Calculated properties

DFT (r2SCAN) predicts that a P-on-As substitution (P_As) (site 1 of 3) in ordered AlAs0.6Sb0.4 (R3m) (site fraction 1/21) has a substitution energy of -0.07 eV.
DFT (LDA) predicts that a S-on-As substitution (S_As) (site 2 of 3) in ordered InAs0.375Sb0.625 (Cm) (site fraction 1/9) (remark: doubtful: it includes the strain energy of another functional's geometry) has a substitution energy of -0.42 eV.
MACE-MPA-0 (machine-learned potential) predicts that a Co-on-Ir substitution (Co_Ir) in IrSn2 (Fm-3m) (site fraction 1/8) has a substitution energy of 0.70 eV.
MACE-MPA-0 (machine-learned potential) predicts that a Zn-on-Au substitution (Zn_Au) (next to 7 In and 1 Sb) in Au3In4Sb2 (P3m1) (site fraction 1/12) has a substitution energy of 0.76 eV.
DFT (r2SCAN) gives Hf substituting for Yb in YbAu2 (I4/mmm) (1 in 9) (remark: doubtful) a substitution energy of 0.67 eV.
DFT (r2SCAN) predicts that a Se-on-O substitution (Se_O) (site 1 of 2) in CsK2YbP2O8 (P-3m1) (site fraction 1/16) has a substitution energy of 3.28 eV.
DFT (LDA) predicts that Bi substituting for Ga (site 1 of 2) in γ-GaSe (R3m) (1 in 14) (remark: doubtful: it includes the strain energy of another functional's geometry) has a substitution energy of 1.98 eV.
TM gives a Se-on-P substitution (Se_P) in Pd5CdP (P4/mmm) (site fraction 1/4) (remark: doubtful: it includes the strain energy of another functional's geometry) a substitution energy of 1.24 eV.
SevenNet-0 (machine-learned potential) predicts that a Zn-on-Al substitution (Zn_Al) (site 6 of 6) in CoCu3Al6 (P3m1) (site fraction 1/18) has a substitution energy of 0.05 eV.
DFT (r2SCAN) predicts that an In-on-Sc substitution (In_Sc) in ScCoBN (P4/nmm) (site fraction 1/8) has a substitution energy of 5.05 eV.
MACE-MPA-0 (machine-learned potential) gives an Al-on-Ge substitution (Al_Ge) (next to 2 Ge and 2 Si) in ordered Si0.5Ge0.5 (R3) (site fraction 1/16) a substitution energy of 0.06 eV.
DFT-PBEsol predicts that a Si-on-P substitution (Si_P) in AgZnPS4 (I-4) (site fraction 1/5) has a substitution energy of -0.42 eV.
PET-OMat-S (machine-learned potential) predicts that a Sn-on-Sb substitution (Sn_Sb) in BaMg2SbBi (P3m1) (site fraction 1/9) has a substitution energy of 1.12 eV.
rMS-RPBEl predicts that a Mo-on-Ta substitution (Mo_Ta) in ScTaRuIr (F-43m) (site fraction 1/8) (remark: doubtful: it includes the strain energy of another functional's geometry) has a substitution energy of 1.37 eV.
PET-OMat-S (machine-learned potential) predicts that a Ta-on-Zr substitution (Ta_Zr) (12-fold site) in Zr3Cu4Si4 (C2/m) (site fraction 1/9) has a substitution energy of 1.41 eV.
r²SCAN+D3(BJ)-ATM+SOC gives a Li-on-Cu substitution (Li_Cu) in SrCu2Si2 (I4/mmm) (site fraction 1/10) a substitution energy of 0.03 eV.
DFT (r2SCAN) gives a Cd-on-Ga substitution (Cd_Ga) in OsGa2 (Fddd) (site fraction 1/24) a substitution energy of 2.07 eV.
r²SCAN+D3(BJ) gives Rb substituting for K (next to 7 K and 4 P) in K5AuP2 (P63/mmc) (1 in 30) a substitution energy of 0.05 eV.
hybrid DFT (HSE06) predicts that a N-on-O substitution (N_O) (site 4 of 4) in BaSnTi2O6 (P4mm) (site fraction 1/24) has a substitution energy of 4.93 eV.
DFT (r2SCAN) predicts that an Y-on-Sc substitution (Y_Sc) in ScRh3B4 (P6_3/m) (site fraction 1/4) has a substitution energy of 0.81 eV.
PET-MAD-S 1.6 (machine-learned potential) gives a Re-on-Ge substitution (Re_Ge) in stannite Cu2ZnGeTe4 (site fraction 1/5) a substitution energy of 2.63 eV.
rev-vdW-DF2 predicts that a Ge-on-Cd substitution (Ge_Cd) in B1 CdS (site fraction 1/27) (remark: doubtful: it includes the strain energy of another functional's geometry) has a substitution energy of 0.05 eV.
PET-OMat-S (machine-learned potential) predicts that a Cu-on-Zn substitution (Cu_Zn) in SrIrZnO5 (C2/c) (site fraction 1/4) has a substitution energy of 1.53 eV.
hybrid DFT (HSE06) predicts that a W-on-Si substitution (W_Si) in fluorite-type CoSi2 (Fm-3m) (site fraction 1/16) has a substitution energy of 1.17 eV.